Calculated properties

Compound & Symmetry & Functional & Remark & Result \\
\hline
LaIrPtSi2 & P4/nmm & PET-OMAD-S (machine-learned potential) & - & elastic stiffness constant C44 78.97 GPa; isotropic Poisson ratio (VRH) 0.303; vL (polycrystal) 4.753 km s⁻¹; shear sound speed (polycrystalline) 2.527 km s⁻¹; ΘD (elastic) 323.8 K \\
YbAsO4 & I4_1/amd & HSE06 & - & elastic stiffness constant C44 76.51 GPa; isotropic Poisson ratio (VRH) 0.308; vL (polycrystal) 6.046 km s⁻¹; shear sound speed (polycrystalline) 3.183 km s⁻¹; ΘD (elastic) 456.4 K \\
Ta3Mo4 & R-3m & PET-OMat-S (machine-learned potential) & - & elastic stiffness constant C44 99.79 GPa; isotropic Poisson ratio (VRH) 0.334; vL (polycrystal) 5.106 km s⁻¹; shear sound speed (polycrystalline) 2.548 km s⁻¹; ΘD (elastic) 332.9 K \\
Ti2Nb3N5 & I4/mmm & SevenNet-0 (machine-learned potential) & - & elastic stiffness constant C44 64.45 GPa; isotropic Poisson ratio (VRH) 0.331; vL (polycrystal) 7.781 km s⁻¹; shear sound speed (polycrystalline) 3.909 km s⁻¹; ΘD (elastic) 595.1 K \\
Cs2AgCuCl6 & I4/mmm & SevenNet-l3i5 (machine-learned potential) & - & elastic stiffness constant C44 7.39 GPa; highest Gamma-point phonon wavenumber of the calculated cell 299.8 cm^-1; isotropic Poisson ratio (VRH) 0.305; vL (polycrystal) 2.498 km s⁻¹; shear sound speed (polycrystalline) 1.324 km s⁻¹; ΘD (elastic) 142.6 K \\
In7As4Sb3 & R3 & PET-OMat-S (machine-learned potential) & - & elastic stiffness constant C44 18.95 GPa; isotropic Poisson ratio (VRH) 0.282; empirical Vickers hardness estimate 3.281 GPa \\
Co2NiCu & R3m & SevenNet-0 (machine-learned potential) & - & elastic stiffness constant C44 33.37 GPa; isotropic Poisson ratio (VRH) 0.348; vL (polycrystal) 5.131 km s⁻¹; shear sound speed (polycrystalline) 2.480 km s⁻¹; ΘD (elastic) 370.9 K \\
TiAu8 & I4/mmm & EAM (force field) & - & elastic stiffness constant C44 41.09 GPa; highest Gamma-point phonon wavenumber of the calculated cell 189.8 cm^-1; isotropic Poisson ratio (VRH) 0.420; vL (polycrystal) 3.315 km s⁻¹; shear sound speed (polycrystalline) 1.228 km s⁻¹; ΘD (elastic) 160.7 K \\
Zr6IrSb2 & P-62m & PET-OMat-S (machine-learned potential) & - & elastic stiffness constant C44 61.52 GPa; isotropic Poisson ratio (VRH) 0.302 \\
TiRuAgAl & I-4m2 & PET-OMAD-S (machine-learned potential) & - & elastic stiffness constant C44 62.50 GPa; isotropic Poisson ratio (VRH) 0.369 \\
NbW4AlN6 & P3m1 & PET-OMat-S (machine-learned potential) & - & elastic stiffness constant C44 50.94 GPa; isotropic Poisson ratio (VRH) 0.380 \\
Si2Ge & P4_32_12 & Tersoff (force field) & - & elastic stiffness constant C44 27.03 GPa; isotropic Poisson ratio (VRH) 0.207; empirical Vickers hardness estimate 4.011 GPa; vL (polycrystal) 4.407 km s⁻¹; shear sound speed (polycrystalline) 2.678 km s⁻¹; ΘD (elastic) 328.7 K \\
HfMo2N3 & P6_322 & PET-OMat-S (machine-learned potential) & - & elastic stiffness constant C44 213.5 GPa; isotropic Poisson ratio (VRH) 0.268; vL (polycrystal) 6.927 km s⁻¹; shear sound speed (polycrystalline) 3.900 km s⁻¹; ΘD (elastic) 586.4 K \\
Ti2MoMn3 & P4/mmm & PET-OMat-S (machine-learned potential) & - & elastic stiffness constant C44 63.03 GPa; isotropic Poisson ratio (VRH) 0.307; vL (polycrystal) 6.405 km s⁻¹; shear sound speed (polycrystalline) 3.382 km s⁻¹; ΘD (elastic) 475.9 K \\
SrLaAsS & R3m & MACE-MPA-0+D3(BJ) (machine-learned potential) & - & elastic stiffness constant C44 46.92 GPa; isotropic Poisson ratio (VRH) 0.240; vL (polycrystal) 4.605 km s⁻¹; shear sound speed (polycrystalline) 2.694 km s⁻¹; ΘD (elastic) 293.0 K \\
RbK2TiCl6 & R-3 & PET-OMat-S (machine-learned potential) & - & elastic stiffness constant C44 5.99 GPa; highest Gamma-point phonon wavenumber of the calculated cell 269.1 cm^-1; K3TiCl6–Rb3TiCl6 mixing energy (R-3 endmembers as reference) 5.490 meV/atom; isotropic Poisson ratio (VRH) 0.328; vL (polycrystal) 3.304 km s⁻¹; shear sound speed (polycrystalline) 1.671 km s⁻¹ \\
Mn2Fe2Ni3 & R3m & MACE-MPA-0 (machine-learned potential) & - & elastic stiffness constant C44 69.62 GPa; isotropic Poisson ratio (VRH) 0.267 \\
AgCu2Al4 & I4mm & PET-MAD-S 1.6 (machine-learned potential) & - & elastic stiffness constant C44 13.54 GPa; isotropic Poisson ratio (VRH) 0.373; vL (polycrystal) 4.904 km s⁻¹; shear sound speed (polycrystalline) 2.206 km s⁻¹; ΘD (elastic) 302.7 K \\
Ti2MoGa2 & P4/mbm & SevenNet-0 (machine-learned potential) & doubtful: the cell is unstable against strain in DFT & elastic stiffness constant C44 60.25 GPa; isotropic Poisson ratio (VRH) 0.367; vL (polycrystal) 5.517 km s⁻¹; shear sound speed (polycrystalline) 2.531 km s⁻¹; ΘD (elastic) 336.9 K \\
ordered Cd0.6Zn0.4Se0.4Te0.6 & R3m & Stillinger-Weber (force field) & - & elastic stiffness constant C44 22.07 GPa; isotropic Poisson ratio (VRH) 0.296; vL (polycrystal) 3.789 km s⁻¹; shear sound speed (polycrystalline) 2.040 km s⁻¹; ΘD (elastic) 220.3 K \\
ordered YP0.8Sb0.2 & R-3m & PET-OMat-S (machine-learned potential) & - & elastic stiffness constant C44 63.18 GPa; isotropic Poisson ratio (VRH) 0.238; vL (polycrystal) 5.449 km s⁻¹; shear sound speed (polycrystalline) 3.195 km s⁻¹; ΘD (elastic) 365.5 K \\
Zr3Ti3Ge2P & P-62m & PET-OMAD-S (machine-learned potential) & - & elastic stiffness constant C44 90.44 GPa; isotropic Poisson ratio (VRH) 0.259; vL (polycrystal) 5.881 km s⁻¹; shear sound speed (polycrystalline) 3.353 km s⁻¹; ΘD (elastic) 430.5 K \\
TaV2W2Si10 & I4/mmm & PET-MAD-S 1.6 (machine-learned potential) & - & elastic stiffness constant C44 209.0 GPa; isotropic Poisson ratio (VRH) 0.158 \\
Co4Cu3 & R-3m & MEAM (force field) & - & elastic stiffness constant C44 52.36 GPa; isotropic Poisson ratio (VRH) 0.340; vL (polycrystal) 5.540 km s⁻¹; shear sound speed (polycrystalline) 2.728 km s⁻¹; ΘD (elastic) 404.7 K \\
Ti4AuC2Sb & P-6m2 & PET-OMat-S (machine-learned potential) & - & elastic stiffness constant C44 59.19 GPa; isotropic Poisson ratio (VRH) 0.302; vL (polycrystal) 5.444 km s⁻¹; shear sound speed (polycrystalline) 2.897 km s⁻¹; ΘD (elastic) 394.5 K \\
Rh5Ni & P4/mmm & SevenNet-l3i5 (machine-learned potential) & - & elastic stiffness constant C44 134.4 GPa; isotropic Poisson ratio (VRH) 0.332; vL (polycrystal) 5.683 km s⁻¹; shear sound speed (polycrystalline) 2.851 km s⁻¹; ΘD (elastic) 396.6 K \\
SrCaPtAl & R3m & MACE-MPA-0 (machine-learned potential) & - & elastic stiffness constant C44 10.78 GPa; isotropic Poisson ratio (VRH) 0.312; vL (polycrystal) 3.033 km s⁻¹; shear sound speed (polycrystalline) 1.586 km s⁻¹; ΘD (elastic) 167.5 K \\
TiWNiCu & P4mm & HSE06 & doubtful & elastic stiffness constant C44 111.3 GPa; isotropic Poisson ratio (VRH) 0.324 \\
Sc5Cu4Al & P4/mmm & PET-MAD-S 1.6 (machine-learned potential) & - & elastic stiffness constant C44 50.13 GPa; isotropic Poisson ratio (VRH) 0.270; vL (polycrystal) 5.409 km s⁻¹; shear sound speed (polycrystalline) 3.034 km s⁻¹; ΘD (elastic) 387.5 K \\
SrCa5Zn4 & P4/mmm & PET-OMat-S (machine-learned potential) & - & elastic stiffness constant C44 16.90 GPa; isotropic Poisson ratio (VRH) 0.221; vL (polycrystal) 3.852 km s⁻¹; shear sound speed (polycrystalline) 2.305 km s⁻¹; ΘD (elastic) 246.2 K \\
FePd8 & I4/mmm & SevenNet-l3i5 (machine-learned potential) & - & elastic stiffness constant C44 93.63 GPa; isotropic Poisson ratio (VRH) 0.330; vL (polycrystal) 4.587 km s⁻¹; shear sound speed (polycrystalline) 2.311 km s⁻¹; ΘD (elastic) 313.5 K \\
Y5RhPd4 & P4/mmm & PET-OMat-S (machine-learned potential) & - & elastic stiffness constant C44 31.50 GPa; isotropic Poisson ratio (VRH) 0.344; vL (polycrystal) 4.191 km s⁻¹; shear sound speed (polycrystalline) 2.042 km s⁻¹; ΘD (elastic) 245.9 K \\